Computed values

| Formula | Space group | Case | Functional | E_form (EF at midgap) [eV] |
|---|---|---|---|---|
| 3C-carborundum | - | Ni replacing Si, under the most favorable growth conditions for the defect | r2SCAN with HSE06 band edges | 4.30 |
| Br2FLa2N | Ibam | F vacancy defect, under the most favorable growth conditions for the defect | r2SCAN with HSE06 band edges | -0.38 |